We ran rSCAN on a neutral Al interstitial in Mg3Al2Se6 (R3) (33-atom cell) (remark: doubtful: the moment doesn't fit the electron count, so bands are partly filled on this k-mesh) and found that its total spin moment per cell is 0.556 μB and its maximum atom-resolved spin moment is 0.091 μB.